Simulation summary

| Compound | Space group | Functional | Result |
|---|---|---|---|
| monoclinic BaSr2CaSe4 | P2/m | r²SCAN+rVV10 | mean net atomic charge of Ba from Bader analysis 1.41 e; mean net atomic charge of Sr from Bader analysis 1.51 e; mean net atomic charge of Ca from Bader analysis 1.53 e; mean net atomic charge of Se from Bader analysis -1.49 e |
| rhombohedral Ag3IrBr8 | R-3m | r²SCAN+rVV10 | Ag 4d PDOS at EF (states/eV/Ag atom) 0.77; Ir 5d PDOS at EF (states/eV/Ir atom) 1.35; Br 4p PDOS at EF (states/eV/Br atom) 0.80 |